HSE06 hybrid DFT gives Cd6K3Rb3As4P2 (space group C2/m) an average distance from P to its 3 nearest neighbors of 2.540 Å and an average distance from As to its 3 nearest neighbors of 2.633 Å.

r2SCAN meta-GGA gives Ca2Zn2AsPH2 (space group Cm) an average distance from P to its 3 nearest neighbors of 2.405 Å and an average distance from As to its 3 nearest neighbors of 2.481 Å.

r2SCAN meta-GGA gives Zn4Ca4AsP3H4 (space group Cm) an average distance from P to its 3 nearest neighbors of 2.407 Å and an average distance from As to its 3 nearest neighbors of 2.466 Å.